| Compound | Symmetry | Case | Functional | Remark | Result |
|---|---|---|---|---|---|
| wurtzite AlN with Sc on 25% of the cation sites, with the dopants filling adjacent basal planes in turn | - | stress-free, Al36Sc12N48 cell, single domain | HSE | - | piezoelectric constant e33 1.42 C/m²; piezoelectric constant e31 -0.49 C/m²; piezoelectric constant e15 -0.43 C/m²; piezoelectric constant e31,f of a clamped film -1.04 C/m² |
| clean Ru(0001) surface | - | reaction C2H5S* + H2 → EtSH + H* at a full inhibitor layer of ethanethiol (bound by EtSH → C2H5S* + ½ H2; 6.3 per nm²), surface cell area 1.57 nm² | rev-vdW-DF2//r²SCAN+rVV10 | r2SCAN+rVV10 missed its lab check on layers' densities and losses; a lower path may exist | activation barrier (from the adsorbed state) 0.83 eV; transition-state energy (relative to the separated reactants) 0.79 eV; largest barrier from a minimum on the path itself 1.09 eV |
| TiO2 (anatase, 16 f.u.) with Ti partially replaced by 1 Be and 2 Ta | - | most stable of the configurations tested, unstressed | HSE06 on r²SCAN+rVV10 geometries | the same calculation in r2SCAN+rVV10 missed its lab check; the rutile cell is partly reconstructed; the rutile cell can't hold a distortion that may lower it; these methods wrongly put other TiO2 phases below rutile | energy relative to the rutile phase -43.3 meV per formula unit |
| gaseous GaMe2(NH2) | - | name: amidodimethylgallium | binary-encounter-Bethe (BEB) theory on Hartree-Fock orbitals with an ωB97M-V threshold | not checked against measurements | electron-impact ionization rate coefficient (Maxwellian electrons, kT = 2 eV) 3e-16 m³/s; electron-impact ionization rate coefficient (Maxwellian electrons, kT = 3 eV) 2.3e-15 m³/s; electron-impact ionization rate coefficient (Maxwellian electrons, kT = 5 eV) 1.5e-14 m³/s; electron-impact ionization rate coefficient (Maxwellian electrons, kT = 10 eV) 7.9e-14 m³/s |
| H2 adsorbed on amorphous SiO2 with 4.1 Si-CH3 per nm² | - | coverage 0.69 per nm², intact | r²SCAN+rVV10 | one small patch, and a learned potential made the glass | net Bader charge on the adsorbate 0.00 e; vacuum level shift on adsorption 0.01 eV |
| gas-phase dissociative ionization e⁻ + RhCp(cod) → RhCp + cod⁺ + 2 e⁻ | - | cod: 1,5-cyclooctadiene | PBE0-D3(BJ)//ωB97X-D3(BJ) | not checked against measurements | thermochemical threshold energy at 0 K 11.95 eV |
| Ga/Ta co-substituted ZrO2 (monoclinic, P21/c) with cation fractions of 12.5% and 12.5%, respectively | - | fully relaxed Zr24Ga4Ta4O64 supercell, one special quasi-random structure | r²SCAN | - | mean static permittivity (at fixed strain) 21.2; lowest principal static permittivity (at fixed strain) 17.7; middle principal static permittivity (at fixed strain) 21.7; highest principal static permittivity (at fixed strain) 24.0 |
| the gas-phase dissociative ionization e⁻ + FeOBr2 → FeBr2⁺ + O + 2 e⁻ | - | - | ωB97M-V//ωB97X-D3(BJ) | not checked against measurements; the double hybrid and the other functionals disagree | thermochemical threshold energy at 0 K 11.90 eV |
| reaction iPr-dad* → CH3CH(CH3)NCHCNCH(CH3)CH3* + H* on Si-terminated CoSi2(111) | - | iPr-dad: 1,4-diisopropyl-1,4-diazabutadiene | harmonic transition-state theory on rev-vdW-DF2 | this method missed its lab check on barriers; the barrier may be too low, as DFT didn't follow the whole path | log10 of the forward rate constant in s⁻¹ (200 °C) 9.5; log10 of the forward rate constant in s⁻¹ (300 °C) 10.3; log10 of the forward rate constant in s⁻¹ (400 °C) 10.9; log10 of the backward rate constant in s⁻¹ (300 °C, per site at unit coverages) 7.0; log10 of the reaction probability per collision from the gas (300 °C) 0.0 |
| cubic Ir | #225 | freestanding 1.11-nm-thick (111)-oriented thin film, 5 atomic layers thick, top surface covered by an ordered nitrogen overlayer at 7.8 atoms nm⁻², T = 300 K, current ∥ [1-21] | r²SCAN | not checked against measurements; the adsorbed layer is unstable against desorbing as molecules | ballistic conductance per width (Fermi level shifted by -0.2 eV) 20.2 G₀/nm; ballistic conductance per width (Fermi level shifted by -0.1 eV) 21.0 G₀/nm; ballistic conductance per width (Fermi level shifted by +0.1 eV) 20.0 G₀/nm; ballistic conductance per width (Fermi level shifted by +0.2 eV) 20.4 G₀/nm |
| polar orthorhombic HfO2 (space group Pca2₁) | - | (001) film, +2% biaxial strain, single domain, axis 1 = long axis, axis 3 ∥ P (fluorite reference) | r²SCAN | not checked against measurements | elastic constant C11 234 GPa; elastic constant C22 385 GPa; elastic constant C33 372 GPa; elastic constant C23 110 GPa; elastic constant C13 60 GPa; elastic constant C12 68 GPa |
| gaseous 1,4-C6H4F2⁺ | - | doublet, cation of: 1,4-difluorobenzene | ωB97X-D3(BJ) | - | C-F bond length 1.296 Å; shortest C-C bond length 1.359 Å; longest C-C bond length 1.421 Å; C-H bond length 1.084 Å |
| MgO | - | cobalt incorporated on the magnesium sublattice, lowest-energy configuration for each charge state | DD-r²SCAN | the supercell may bias an open shell's anisotropy; not checked against measurements | isotropic principal value of the elastic dipole (positive if it expands the crystal) (charge -1, Fermi level at the valence band top) 4.1 eV |
| interstitial Co in amorphous Si3N4 | - | charge q = +2, EF − E_VBM = Eg/2, mean of the per-cell minimum-energy sites | r²SCAN+rVV10 on r²SCAN geometries | not checked against measurements; a learned potential made the glass; the guest binds to a flaw of the glass in some cells | solution energy (against bulk Co) 2.34 eV; solution energy (against a free Co atom) -2.55 eV |
| one N atom replacing one O atom in a-InGaZnO4 | - | oxygen site, nearest neighbors in the defect-free cell: Ga 1.89 Å, Zn 2.07 Å, In 2.13 Å, Zn 2.15 Å | HISS | a learned potential made the glass; not checked against measurements, and a related check on crystals missed; one site in one model | transition level below conduction band (+1/-1) 1.03 eV; transition level above valence band (+1/-1) 2.40 eV |
| reaction Ti(CH3CH(CH3)O)* + H* → Ti* + CH3CH(CH3)OH* on Al-terminated γ-TiAl(110) | - | - | r²SCAN+rVV10//rev-vdW-DF2 | this method puts whole depositions too far uphill; the energy of spin polarization is rev-vdW-DF2's; the slab's lower magnetic state isn't used | reaction energy (each species adsorbed separately) 1.98 eV |